Simulation summary

Q: What does r²SCAN give for Rb3Mn2H9 [R-3c]?
A: The net spin moment is 0.00 Bohr magnetons per atom.

Task: estimate the r²SCAN result for KPO3 (potassium metaphosphate) [No. 14].
Answer: minimum phosphorus–oxygen bond distance d_min 1.48 Å and minimum potassium–oxygen bond distance d_min 2.60 Å

Q: What does r2SCAN+SOC give for ordered TlBr0.5Cl0.5 [No. 225]?
A: The spin-orbit-induced spin splitting in the valence band is 0.00 meV, the spin-splitting parameter α of the valence band is 0.00 eV Å, the conduction-electron spin splitting is 0.00 meV and the linear spin-splitting coefficient of the conduction band is 0.00 eV Å.

Q: What does r²SCAN give for ScC (scandium monocarbide) [No. 62]?
A: The elastic constant C11 is 278 GPa, the elastic constant C12 is 65.9 GPa, the elastic constant C13 is 107 GPa, the elastic constant C22 is 364 GPa, the elastic constant C23 is 86.8 GPa and the elastic constant C33 is 297 GPa.

Task: estimate the r²SCAN result for Ba2SbO4 [No. 139].
Answer: cell volume per atom 17.2 Å³ per atom

Task: estimate the r²SCAN result for AlZnBa [No. 187].
Answer: plasma frequency 4.37 eV, Fermi velocity vF (rms) 5.67 ×10⁵ m/s, electrical resistivity times electron MFP 16.4 ×10⁻¹⁶ Ω m², minimum plasma frequency 1.81 eV, maximum plasma frequency 5.20 eV and ρλ product along the best axis 12.0 ×10⁻¹⁶ Ω m²

Task: estimate the r²SCAN result for Zn2Cu2La3As4 [No. 164].
Answer: ε′(633 nm) 8.5 and imaginary part of the dielectric constant at a wavelength of 633 nm 12

Task: estimate the r²SCAN result for Ca6N3I2Cl [P-3m1].
Answer: electric field gradient Vzz at I 25.5 ×10²¹ V/m², η of the EFG at I 0.00, I quadrupolar coupling magnitude 425 MHz, highest I NQR frequency 127 MHz, electric field gradient Vzz at Cl 1.64 ×10²¹ V/m² and η of the EFG at Cl 0.00